Computed values

Compound	Symmetry	Case	Functional	Remark	Relaxation energy in charge state +3, from the equilibrium geometry of charge state +2 [eV]	HR factor, q = +3, starting at the q = +2 geometry	Effective phonon energy ħΩ in charge state +3, along the +3/+2 configuration coordinate [meV]	Relaxation energy in charge state +2, from the equilibrium geometry of charge state +3 [eV]	HR factor, q = +2, starting at the q = +3 geometry	Effective phonon energy ħΩ in charge state +2, along the +3/+2 configuration coordinate [meV]
monoclinic hafnium dioxide	P21/c, #14	complex formed by a nitrogen substitutional on oxygen and hydrogen at an interstitial site, 3-coordinate O site, mean O–Hf bond length 2.08 Å, spin-only moments 1 μB (charge +3) and 0 μB (charge +2), charge +2 in a higher-lying local minimum	DD-r2SCAN	one charge is never the lowest (negative U); it has rearranged away from the named sites; the pair isn't bound at some charges; such values missed their lab check	1.76	67	23	1.35	48	24